{"compound": "ordered AgCd0.5Zn1.5Al0.5Ga0.5S4", "space_group": "P1, No. 1", "method": "PBEsol", "remark": "without LO-TO splitting", "highest zone-center phonon frequency [cm⁻¹]": 435}
{"compound": "ordered Sr0.25Ca0.75O", "space_group": "Pm-3m, No. 221", "system": "+1% biaxial strain in the (001) plane", "method": "RS-DDH", "computed band gap [eV]": 5.97}
{"compound": "ScHf2Rh3", "space_group": "P4/mmm, No. 123", "method": "PET-OMAD-S (machine-learned potential)", "remark": "doubtful: it relaxed to a cell whose proportions differ from the given one's by over 8%; without LO-TO splitting", "highest zone-center phonon frequency [cm⁻¹]": 246}
{"compound": "SrMg2Sb2", "space_group": "P-3m1", "method": "sX-LDA", "computed band gap [eV]": 1.21}